Within PBEsol, Sr2BiNbO6 (space group I4/m, No. 87) is found to have an average ε_∞ of 5.931, a n_∞ (orientational average) of 2.435 and a birefringence n_∥ − n_⊥ relative to the optic axis of -0.026.